Computed values

- polar orthorhombic (Pca2_1) HfO2, Gd on 12.5% of cation sites, Ti on 6.25% of cation sites, compensating O vacancies on 3.12% of O sites, stress-free, one quasi-random Hf26Gd4Ti2O62 cell, uniform polarization reversal with oxygen crossing the cation planes, through Pbcm: PBEsol (remark: not checked against measurements; the polar phase is strongly distorted) polarisation switching barrier 149.3 meV per formula unit, energy difference between the reversed and initial states at fixed dopant positions 38.7 meV per formula unit, Ps = ΔP/2 along the c axis 70.0 μC cm⁻²
- wurtzite AlN with Mg on 16.7% of the cation sites and Ta on 8.33% of the cation sites, (0001) film at -2% biaxial strain, one quasi-random Al36Mg8Ta4N48 cell, lowest unconstrained path found for polarization reversal in 48 formula units: r²SCAN+rVV10 (remark: not checked against measurements) polarisation switching barrier 89.8 meV per formula unit
- polar orthorhombic (Pca21) HfO2 with Ce on 6.25% of the cation sites, (111) film at 0% biaxial strain, one quasi-random Hf30Ce2O64 cell, uniform polarization reversal with the polar and spacer layers swapping roles: r²SCAN+rVV10 (remark: not checked against measurements; another path to the same state is lower) polarisation switching barrier 86.0 meV per formula unit
- Lu-doped wurtzite AlN with Lu on 8.33% of cation sites, (0001) film at +2% biaxial strain, one quasi-random Al44Lu4N48 cell, uniform polarization reversal through the layered hexagonal structure: PBEsol (remark: not checked against measurements) polarisation switching barrier 224.1 meV per formula unit, energy difference between the reversed and initial states at fixed dopant positions 0.2 meV per formula unit, Ps = ΔP/2 along the c axis 116.4 μC cm⁻²